Simulation summary

HSE06 + spin-orbit coupling run on GaAs/AlAs heterostructure, pseudomorphic on GaAs(110) finished: CBM of AlAs relative to GaAs = 0.082 eV, VBM of GaAs relative to AlAs = 0.583 eV, computed band gap of GaAs = 1.304 eV, computed band gap of AlAs = 1.969 eV; vs experimental value: the interface of GaAs with AlAs: conduction band offset 0.29 eV (AlAs's edge is the higher, 300 K), valence band offset 0.42 eV (GaAs's edge is the higher)
r²SCAN run on a-Ca₂La₂O₅ gate dielectric on GaN (remark: a learned potential made the glass) finished: dielectric film density = 4.470 g/cm³, ion-clamped dielectric constant of the insulator = 3.623
r²SCAN with HSE06 band edges run on Hf₅Sn₃ contact to ZnO(0001) (remark: this method failed its lab check) finished: φBn = -1.08 eV, φBp = 3.58 eV
r²SCAN run on Ir on c-BN(001) finished: interface energy per unit area = 4.41 J/m^2
r²SCAN+rVV10 run on Mo₂N(001) [I4₁/amd] on SnSe(010) [Cmcm] (remark: this method failed a lab check: work of separation) finished: work per unit area to separate the interface into two free surfaces = 1.54 J/m^2
r²SCAN with HSE06 band edges run on Cr₃Si contact to Si(111), with H segregated at the interface (remark: this method failed its lab check) finished: φBn = 0.50 eV, φBp = 0.62 eV
r²SCAN run on TaRu contact to GaN(0001) finished: interface energy per unit area = 1.07 J/m^2
r²SCAN run on B in place of Si at the interface of C49-TiSi2(131) on Si(111), 1.3×10¹⁴ per cm² (remark: another sort of site lies lower; an idealized interface; this method failed its lab check) finished: ΔE vs. main interface site (Si site, Si interior) = 0.60 eV, energy at the substitutional site in the sixth Si atomic layer relative to the main interface site = 0.52 eV, E(Si site, 3rd atomic layer of Si) − E(main interface site) = 0.37 eV, energy difference ΔE for Si-site substitution in the first Si atomic layer, measured from the main interface site = 0.46 eV, energy at an interstitial site in the interface with respect to the main interfacial site = -0.24 eV, relative energy of a dopant substituting for Si in the 2nd atomic layer of C49-TiSi₂ (main interface site = 0) = 0.00 eV
HSE06 + spin-orbit coupling run on Ge₀.₉₆₈₇₅Si₀.₀₃₁₂₅/GaAs heterostructure, pseudomorphic on GaAs(110) finished: VBM of Ge0.96875Si0.03125 relative to GaAs = 0.568 eV, computed band gap of Ge0.96875Si0.03125 = 0.720 eV, computed band gap of GaAs = 1.304 eV
r²SCAN+rVV10 run on single-layer Sb₂Te₃ on an In(101) electrode finished: work of separation without relaxation = 0.486 J/m^2, out-of-plane spacing between the 2D layer and the electrode = 3.026 Å, contact work function = 3.915 eV, vacuum-level shift ΔE_vac upon sheet adsorption = 0.323 eV
r²SCAN+rVV10 with HSE06 band edges run on CuBr(110) [F4̄3m] deposited on AlAs(110) [F4̄3m] (remark: not checked against measurements) finished: VBM of CuBr relative to AlAs = -0.35 eV, CBM of CuBr relative to AlAs = -0.14 eV
r²SCAN run on NiB contact to diamond(100) finished: interface energy per unit area = 3.75 J/m^2